Q: What does SevenNet-l3i5 (machine-learned potential) give for Mg5Zn2Se7 (No. 71) (remark: without LO-TO splitting)?
A: The ω_max(Γ) is 248 cm^-1.

Q: What does PBE+D3(BJ) give for Mo2S3Se (P3m1) (-0.5% uniaxial strain along [11-20]) (remark: without LO-TO splitting)?
A: The ω_max(Γ) is 462 cm^-1.

Task: estimate the PET-OMat-S (machine-learned potential) result for Co3Pt2Pd2 (I4/mmm) (remark: without LO-TO splitting).
Answer: ω_max(Γ) 229 cm^-1

Task: estimate the GGA-PBE result for Ni2AuIn3 (No. 65) (remark: without LO-TO splitting).
Answer: ω_max(Γ) 211 cm^-1

Q: What does GGA-PBEsol give for BiAsO4 (No. 82) (remark: without LO-TO splitting)?
A: The ω_max(Γ) is 814 cm^-1.

Task: estimate the PET-OMat-S (machine-learned potential) result for TiTlAlAs2 (No. 115) (remark: without LO-TO splitting).
Answer: ω_max(Γ) 316 cm^-1

Task: estimate the PET-OMat-S (machine-learned potential) result for V8Al2C3N3 (P3m1) (remark: without LO-TO splitting).
Answer: ω_max(Γ) 710 cm^-1

Task: estimate the GGA-PBEsol result for AlCl2 (No. 52) (remark: without LO-TO splitting).
Answer: ω_max(Γ) 505 cm^-1